Within anisotropic Eliashberg theory in PBEsol, Th2SnPo in #160 is found to have a superconducting temperature by anisotropic Eliashberg theory of 0.0 K.
Within anisotropic Eliashberg theory in PBEsol, CaIrSn2 in Cmcm is found to have a superconducting temperature by anisotropic Eliashberg theory of 0.0 K.
Within anisotropic Eliashberg theory in PBEsol, PaPt3 in #194 is found to have a superconducting temperature by anisotropic Eliashberg theory of 0.0 K.
Within anisotropic Eliashberg theory in PBEsol, CaCu5-type SrPt5 is found to have a superconducting temperature by anisotropic Eliashberg theory of 0.0 K.